First-principles data

An O atom (bonded to 1 In, 1 Ga and 2 Zn; 3.30 Å from the defect) at an O vacancy holding one H (charge -1; as H on metal; the missing O was bonded to 2 In, 1 Ga and 1 Zn; nearest metals Zn at 1.8 Å, Ga at 2.0 Å, In at 2.2 Å, In at 2.6 Å and In at 3.3 Å) in amorphous In-Ga-Zn oxide (In:Ga:Zn = 3:2:1) was studied in LAK on r2SCAN geometries (remark: such values missed their lab check; a learned potential made the glass; it may ionize in a larger cell; metals trap two of the electrons, and in HSE06 such forms are almost never as stable as charge +1; includes a lasting rearrangement of the glass), where its ¹⁷O QCC (C_Q) equals 2.12 MHz.

Within LAK on r2SCAN geometries, an O atom (bonded to 1 In and 2 Ga; to 1 In and 3 Ga without the defect; 3.07 Å from the defect) at an O vacancy holding one H (charge -1; as H on metal; the missing O was bonded to 1 In, 1 Ga and 1 Zn; nearest metals Ga at 1.7 Å, In at 2.0 Å, Zn at 2.2 Å, Ga at 3.2 Å and Ga at 3.7 Å) in amorphous In-Ga-Zn oxide (In:Ga:Zn = 1:4:1) (remark: such values missed their lab check; a learned potential made the glass; metals trap two of the electrons, and in HSE06 such forms are almost never as stable as charge +1) is found to have a ¹⁷O QCC (C_Q) of 4.05 MHz.

Within LAK on r2SCAN geometries, an O atom (bonded to 3 Ga; 3.26 Å from the defect) at an O vacancy with two H 4.2 and 7.2 Å away (charge +2; as one H on metal and a hydroxyl; the missing O was bonded to 3 Ga; the metals nearest to the vacant site are Ga at 1.9 Å, Ga at 2.2 Å, Ga at 2.3 Å, Ga at 3.0 Å and Ga at 3.0 Å) in amorphous In-Ga-O with In:Ga = 1:5 (remark: such values missed their lab check; a learned potential made the glass) is found to have a ¹⁷O QCC (C_Q) of 5.02 MHz.

Within HSE06 on r2SCAN geometries, an O atom (bonded to 2 In and 1 Ga at 1.80 to 2.20 Å) in amorphous In-Ga oxide (In:Ga = 2:1) (defect-free, quenched sample 4) (remark: such values missed their lab check; a learned potential made the glass) is found to have a ¹⁷O QCC (C_Q) of 4.63 MHz.